{"formula": "C18H15NO2", "sg": "#4", "case": "at 1.5 GPa", "xc": "TASK", "remark": "doubtful", "harmonic average of the effective mass of holes over crystal directions [mₑ]": 4.372}
{"formula": "GdY3Al4O12", "sg": "Pm", "case": "on the lattice of GdY3Sc4O12", "xc": "PBEsol", "harmonic average of the effective mass of holes over crystal directions [mₑ]": 1.097, "max. atomic spin moment ms [μ_B]": 6.890}
{"formula": "C2N2Se", "sg": "#61", "case": "on the lattice of C2N2S", "xc": "N12", "harmonic average of the effective mass of holes over crystal directions [mₑ]": 1.871}
{"formula": "C14H14N4O4", "sg": "#2", "case": "at 4 GPa", "xc": "r2SCAN+D3(BJ)", "remark": "doubtful", "harmonic average of the effective mass of holes over crystal directions [mₑ]": 7.017}
{"formula": "BaGe3O4", "sg": "#190", "case": "+0.8% biaxial strain in the (10-10) plane", "xc": "r2SCAN", "harmonic average of the effective mass of holes over crystal directions [mₑ]": 0.841, "strain energy Es [meV/atom]": 0.606, "average in-plane normal stress (+ tensile, − compressive) [GPa]": 0.855}
{"formula": "Al4NP2As", "sg": "Pmm2", "xc": "LDA", "remark": "doubtful", "harmonic average of the effective mass of holes over crystal directions [mₑ]": 0.370}
{"formula": "Al5B2P2As5", "sg": "#160", "xc": "PBEsol", "remark": "doubtful: the gap is so narrow that the bands may be inverted", "harmonic average of the effective mass of holes over crystal directions [mₑ]": 0.287}
{"formula": "PNO2F6", "sg": "#12", "case": "+1% biaxial strain in the (001) plane", "xc": "r2SCAN+D3(BJ)", "remark": "doubtful", "harmonic average of the effective mass of holes over crystal directions [mₑ]": 9.082}
{"formula": "C7H5NO5", "sg": "#2", "xc": "r2SCAN+D3(BJ)", "harmonic average of the effective mass of holes over crystal directions [mₑ]": 2.906}
{"formula": "W2MoS5Te", "sg": "P3m1", "xc": "r2SCAN+D3(BJ)", "harmonic average of the effective mass of holes over crystal directions [mₑ]": 0.999}
{"formula": "Mg6SSeTe4", "sg": "P3m1", "xc": "mBJ", "harmonic average of the effective mass of holes over crystal directions [mₑ]": 0.723}
{"formula": "ULi4Na2O6", "sg": "#164", "xc": "PBEsol+U+D3(BJ)", "harmonic average of the effective mass of holes over crystal directions [mₑ]": 3.152}
{"formula": "MgSrS2O8", "sg": "#148", "xc": "HSE06", "remark": "doubtful", "harmonic average of the effective mass of holes over crystal directions [mₑ]": 3.003}
{"formula": "BiCsS2", "sg": "#160", "xc": "TASK", "harmonic average of the effective mass of holes over crystal directions [mₑ]": 1.622}
{"formula": "Ge2In2S5", "sg": "#164", "xc": "OFR2", "harmonic average of the effective mass of holes over crystal directions [mₑ]": 0.758}
{"formula": "ZnPb3S4", "sg": "#123", "xc": "MS-B86bl", "harmonic average of the effective mass of holes over crystal directions [mₑ]": 0.162}
{"formula": "GaIrTiBe", "sg": "#216", "xc": "PBEsol", "harmonic average of the effective mass of holes over crystal directions [mₑ]": 0.544}
{"formula": "Cu2SiSe3", "sg": "#14", "xc": "r2SCAN", "harmonic average of the effective mass of holes over crystal directions [mₑ]": 1.156}
{"formula": "Li2TeS4", "sg": "#121", "xc": "r2SCAN+rVV10", "remark": "doubtful", "harmonic average of the effective mass of holes over crystal directions [mₑ]": 0.680}
{"formula": "ordered Rb1.5K0.5ZnPb", "sg": "#6", "case": "-2.25% biaxial strain in the (001) plane", "xc": "GLLB-SC", "harmonic average of the effective mass of holes over crystal directions [mₑ]": 1.625}
{"formula": "RuN3O3Br", "sg": "#186", "xc": "EV93", "remark": "doubtful", "harmonic average of the effective mass of holes over crystal directions [mₑ]": 2.593}
{"formula": "SiH8", "sg": "#119", "case": "at 0.5 GPa", "xc": "MS1", "remark": "doubtful", "harmonic average of the effective mass of holes over crystal directions [mₑ]": 3.156}
{"formula": "BiScNa2Se2S2", "sg": "#10", "xc": "vdW-DF-cx", "harmonic average of the effective mass of holes over crystal directions [mₑ]": 0.421}
{"formula": "In2Ca3As4", "sg": "#12", "xc": "r2SCAN", "harmonic average of the effective mass of holes over crystal directions [mₑ]": 0.496, "G_Hill [GPa]": 19.20, "VRH-averaged elastic modulus E [GPa]": 50.38, "ν_VRH": 0.312, "aggregate compressional wave velocity VP [km s⁻¹]": 3.874}
{"formula": "SnCl3Br", "sg": "#31", "case": "at 2 GPa", "xc": "PBEsol+D3(BJ)", "harmonic average of the effective mass of holes over crystal directions [mₑ]": 1.625}
{"formula": "AgCsSe", "sg": "#63", "xc": "r2SCAN", "remark": "doubtful", "harmonic average of the effective mass of holes over crystal directions [mₑ]": 1.331}
{"formula": "ordered Sn0.75Si0.25O2", "sg": "#21", "xc": "PBEsol", "remark": "doubtful", "harmonic average of the effective mass of holes over crystal directions [mₑ]": 3.035}
{"formula": "ZnCaBaP2", "sg": "#36", "xc": "AM05", "harmonic average of the effective mass of holes over crystal directions [mₑ]": 0.334}
{"formula": "Ag2POF5", "sg": "#44", "case": "on the lattice of Ag2AsOF5", "xc": "r2SCAN", "remark": "doubtful", "harmonic average of the effective mass of holes over crystal directions [mₑ]": 7.694}
{"formula": "AlOBr", "sg": "#59", "xc": "r2SCAN+rVV10+SOC", "harmonic average of the effective mass of holes over crystal directions [mₑ]": 1.090}
{"formula": "Ruddlesden-Popper Ba2ZrO4", "sg": "I4/mmm", "case": "+3% shear strain between [001] and [100]", "xc": "GLLB-SC", "remark": "doubtful", "harmonic average of the effective mass of holes over crystal directions [mₑ]": 1.768}
{"formula": "Al3YB2N6", "sg": "#156", "case": "at 10 GPa", "xc": "rev-vdW-DF2", "harmonic average of the effective mass of holes over crystal directions [mₑ]": 0.758}